Computed values

We ran DFT-PBE on the C54 Ge$_{2}$Ti(0 0 1) surface (8.8 Å thin film) and found that its average distance from each atom to its closest neighbor is 2.640 angstrom, its slab thickness between the outermost nuclei is 6.880 angstrom and its minimum interatomic distance is 2.578 angstrom.
When the Ba$_{2}$CuO$_{3}$(0 0 1) surface (Immm) (19.4 Å thin film) is calculated with DFT-PBEsol, the average distance from each atom to its closest neighbor is 2.183 angstrom, the slab thickness between the outermost nuclei is 16.77 angstrom and the minimum interatomic distance is 1.890 angstrom.
We ran DFT (r2SCAN) on the AlO$_{3}$Y(11-20) surface (R-3c) (5.3 Å thin film) and found that its average distance from each atom to its closest neighbor is 1.911 angstrom, its slab thickness between the outermost nuclei is 4.465 angstrom and its minimum interatomic distance is 1.804 angstrom.
We ran DFT (r2SCAN) on the (100) surface of ThRh2Si2 (I4/mmm) (8.1 Å film) and found that its average distance from each atom to its closest neighbor is 2.489 angstrom, its slab thickness between the outermost nuclei is 6.516 angstrom and its minimum interatomic distance is 2.329 angstrom.
When the (010) surface of Cu2SnS3 (Cc) (5.7 Å film) is calculated with DFT-PBEsol, the average distance from each atom to its closest neighbor is 2.268 angstrom, the slab thickness between the outermost nuclei is 4.238 angstrom and the minimum interatomic distance is 2.216 angstrom.
We ran DFT-PBEsol on the bcc In(1 1 0) surface (15.7 Å thin film) and found that its average distance from each atom to its closest neighbor is 3.209 angstrom, its slab thickness between the outermost nuclei is 13.28 angstrom and its minimum interatomic distance is 3.209 angstrom.
We ran DFT-PBE on the (001) surface of W2Mo (Fmmm) (6.7 Å film) and found that its average distance from each atom to its closest neighbor is 2.690 angstrom, its slab thickness between the outermost nuclei is 4.342 angstrom and its minimum interatomic distance is 2.690 angstrom.
When the SSiZr(1 0 0) surface (P4/nmm) (7.0 Å thin film) is calculated with DFT (r2SCAN), the average distance from each atom to its closest neighbor is 2.522 angstrom, the slab thickness between the outermost nuclei is 5.799 angstrom and the minimum interatomic distance is 2.432 angstrom.
When a (111) film of ZrIr3 (about 9 Å thick, with Al for the outermost Ir) is calculated with DFT-PBE, the average distance from each atom to its closest neighbor is 2.716 angstrom, the thickness between the outermost atoms is 6.937 angstrom and the nearest-neighbour separation between a substitutional atom and the host film is 2.766 angstrom.
When a film, in (100) orientation, of AlGaLa (ca. 13 Å thick, in the ordered crystal's own setting, outermost Al sites occupied by Zn) is calculated with DFT-PBE, the average distance from each atom to its closest neighbor is 2.849 angstrom, the thickness between the outermost atoms is 10.89 angstrom and the nearest-neighbour separation between a substitutional atom and the host film is 2.637 angstrom.
When the HfN$_{2}$Nb(11-20) surface (P-6m2) (7.6 Å thin film) is calculated with DFT-PBE, the average distance from each atom to its closest neighbor is 2.128 angstrom, the slab thickness between the outermost nuclei is 6.089 angstrom and the minimum interatomic distance is 2.027 angstrom.
We ran DFT-PBE on the (100) surface of BaZn2Ga2 (P4/nmm) (9.0 Å film) and found that its average distance from each atom to its closest neighbor is 2.796 angstrom, its slab thickness between the outermost nuclei is 6.971 angstrom and its minimum interatomic distance is 2.587 angstrom.
We ran DFT-PBEsol on the (100) surface of Si3C2Ge (Imm2) (6.4 Å film) and found that its average distance from each atom to its closest neighbor is 1.921 angstrom, its slab thickness between the outermost nuclei is 6.016 angstrom and its minimum interatomic distance is 1.801 angstrom.
We ran DFT (r2SCAN) on the GeSiW(1 0 0) surface (I4mm) (6.5 Å thin film) and found that its average distance from each atom to its closest neighbor is 2.575 angstrom, its slab thickness between the outermost nuclei is 5.134 angstrom and its minimum interatomic distance is 2.522 angstrom.
We ran DFT-PBE on the CGe$_{2}$Si$_{3}$(1 0 0) surface (Imm2) (3.6 Å thin film) and found that its average distance from each atom to its closest neighbor is 1.999 angstrom, its slab thickness between the outermost nuclei is 2.901 angstrom and its minimum interatomic distance is 1.807 angstrom.
We ran DFT-PBEsol on the FeNi$_{2}$Pt(1 1 0) surface (Pmmm) (8.4 Å thin film) and found that its average distance from each atom to its closest neighbor is 2.484 angstrom, its slab thickness between the outermost nuclei is 6.364 angstrom and its minimum interatomic distance is 2.452 angstrom.
We ran DFT-PBE on the 2H-Ag(0001) surface (9.6 Å thin film) and found that its average distance from each atom to its closest neighbor is 2.916 angstrom, its slab thickness between the outermost nuclei is 7.121 angstrom and its minimum interatomic distance is 2.909 angstrom.
We ran rev-vdW-DF2 on a two-dimensional crystal of 1T-CrTe$_{2}$ (P-3m1) (4-layer-thick film) and found that its average distance from each atom to its closest neighbor is 2.684 angstrom, its thickness between the outermost atoms is 21.54 angstrom and its average layer spacing d$_{avg}$ is 6.119 angstrom.
When the TaW(0 1 0) surface (Cmm2) (9.2 Å thin film) is calculated with DFT-PBEsol, the average distance from each atom to its closest neighbor is 2.722 angstrom, the slab thickness between the outermost nuclei is 6.905 angstrom and the minimum interatomic distance is 2.676 angstrom.
When the (100) surface of rutile-type PdF2 (P42/mnm) (9.6 Å film) is calculated with DFT-PBEsol, the average distance from each atom to its closest neighbor is 2.084 angstrom, the slab thickness between the outermost nuclei is 9.152 angstrom and the minimum interatomic distance is 2.071 angstrom.
We ran DFT-PBEsol on the alpha-CoNaO$_{2}$(11-20) surface (4.3 Å thin film) and found that its average distance from each atom to its closest neighbor is 1.962 angstrom, its slab thickness between the outermost nuclei is 3.547 angstrom and its minimum interatomic distance is 1.797 angstrom.
We ran DFT (LDA) on the MoN$_{2}$Ti(11-20) surface (P-6m2) (7.1 Å thin film) and found that its average distance from each atom to its closest neighbor is 2.014 angstrom, its slab thickness between the outermost nuclei is 5.682 angstrom and its minimum interatomic distance is 1.923 angstrom.
We ran DFT-PBE on the Al$_{2}$GaIn$_{2}$Sb$_{5}$(1 0 0) surface (Imm2) (9.1 Å thin film) and found that its average distance from each atom to its closest neighbor is 2.721 angstrom, its slab thickness between the outermost nuclei is 7.611 angstrom and its minimum interatomic distance is 2.674 angstrom.
We ran PBE+D3(BJ) on a sheet of Ga2TeSe (P-3m1) (1 layer) and found that its average distance from each atom to its closest neighbor is 2.514 angstrom, its thickness between the outermost atoms is 4.908 angstrom and its unit-cell parameter a is 3.930 angstrom.